We ran DFT-PBEsol on wurtzite-type AlN with magnesium substituted on 8.33% and zirconium on 8.33% of the cation sites ((0001) film at -2% biaxial strain, one quasi-random Al40Mg4Zr4N48 cell) (remark: the same calculation in r2SCAN+rVV10 missed its lab check) and found that its kt² is 6.8 %.

When the (132) twin in C54-TiSi2 (with a the shortest axis and c the longest) is calculated with PBEsol + Landauer transport (remark: the same calculation in r2SCAN missed its lab check on pure metals' clean boundaries), the specific resistance is 2.19 fΩ m², the R̄ is 57.8 % and the specific Landauer conductance (per unit area) is 0.2640 ×10¹⁵ S/m².

We ran rev-vdW-DF2//r2SCAN+rVV10 on the reaction [C6H6N]* + HfCl4 → Cl* + [C6H6N]HfCl3 at a full inhibitor layer of aniline (bound by aniline + OH* → C6H6N* + H2O; 4.2 per nm²), less one molecule per cell, on model native oxide of Cu: Cu2O(100), bridging OH coverage 5.6 per nm² (1.43 nm² cell) (remark: not checked against measurements; a surface atom is drawn up, over an unknown barrier) and found that its reaction energy between isolated reactants and isolated products is 0.38 eV.

When the etch step *OH + *OH → *O + H2O(g) (H2O forming from OH and a neighbouring OH; once the site has reacted with 2 HF) on tetragonal SrTiO3(001) (clean, TiO2-terminated) (1.21 nm² cell) is calculated with transition-state theory on r2SCAN+rVV10 (remark: not checked against measurements; the initial surface may have a lower form; the products lie above the transition state), the log10 of the first-order rate constant k (s⁻¹) for crossing the barrier at 25 °C is -1.2, the log10 of the first-order rate constant k (s⁻¹) for crossing the barrier at 250 °C is 4.8 and the log10 of the first-order rate constant k (s⁻¹) for crossing the barrier at 600 °C is 8.0.